zinc tantalum boride ZnTa3B8 (P6/mmm, hexagonal), on the lattice of MgTa3B8; HISS+SOC; density of electronic states g(E) within roughly 0.4 eV on either side of the Fermi level 0.194 states/eV per atom